Calculations on Si$_{3}$Ge (P-4m2) doped with 3.8×10²⁰ cm⁻³ phosphorus (1.04% of the Si sites) (ordered alloy, periodic array of neutral dopants, site beside 4 Si, at the undoped r2SCAN lattice, site symmetry -42m, no spin-orbit coupling) with TASK on r2SCAN geometries (remark: not checked against measurements; another form is close in energy, and other methods may prefer it) yield an undoped-host energy of the Γ–Z conduction valley 0.33 of the way from Γ toward Z, measured from the CBM of 0.254 eV and a change on doping in the energy of the conduction valley at 0.33 of the way from Γ to Z relative to the band edge of -0.011 eV.

With TASK on r2SCAN geometries, we obtain for heavily thallium-doped Si$_{3}$Ge (P-4m2) with 4.17% silicon-site substitution (1.5×10²¹ cm⁻³) (ordered alloy, periodic array of neutral dopants, site beside 2 Si and 2 Ge, at the undoped r2SCAN lattice, site symmetry mm2, no spin-orbit coupling) (remark: not checked against measurements; another form is close in energy, and other methods may prefer it) an undoped-host energy of the Γ–Z conduction valley 0.33 of the way from Γ toward Z, measured from the CBM of 0.254 eV and a change on doping in the energy of the conduction valley at 0.33 of the way from Γ to Z relative to the band edge of -0.004 eV.

Calculations on Si3Ge (P-4m2) with Pb on 3.12% of the Ge sites (3.8×10²⁰ cm⁻³) (ordered alloy, periodic array of neutral dopants, at the undoped r2SCAN lattice, no spin-orbit coupling) with HSE06 on r2SCAN geometries (remark: not checked against measurements) yield an undoped-host energy of the Γ–Z conduction valley 0.33 of the way from Γ toward Z, measured from the CBM of 0.180 eV and a change on doping in the energy of the conduction valley at 0.33 of the way from Γ to Z relative to the band edge of 0.023 eV.